Calculated properties

trigonal MoW2S2Se2Te2 [P3m1]
functional: r2SCAN+D3(BJ)
volume: 21.7 Å³/atom

orthorhombic Ir4Nb3HfCa2 [C222], at p = 4 GPa
functional: DFT (PBEsol)
volume: 20.0 Å³/atom

triclinic Ga3ZnAsTe4 [P1]
functional: DFT (PBEsol)
volume: 28.0 Å³/atom

trigonal CoFeSi [P3m1], biaxially strained by +1% in the (11-20) plane
functional: PET-OMat-S (machine-learned potential)
volume: 11.1 Å³/atom

Mg2RhCuO6 [R3]
functional: SevenNet-l3i5 (machine-learned potential)
volume: 10.3 Å³/atom

hexagonal GaCuZr [P63/mmc]
functional: optB88-vdW
volume: 16.7 Å³/atom

rhombohedral HgPb4S5 [R-3m]
functional: DFT (PBEsol)
volume: 24.5 Å³/atom

tetragonal diiron carbide [I4/mcm]
functional: r2SCAN meta-GGA
remark: doubtful
volume: 9.0 Å³/atom

triclinic Al2PAs [P1]
functional: SevenNet-0 (machine-learned potential)
volume: 22.1 Å³/atom

tetragonal AuNaSr2O4 [P4/mmm]
functional: DFT (PBEsol)
volume: 14.6 Å³/atom

trigonal In3Au3Ni3Cu [P3m1]
functional: r2SCAN meta-GGA
volume: 16.8 Å³/atom

monoclinic FeMn [C2/m]
functional: r2SCAN meta-GGA
volume: 10.2 Å³/atom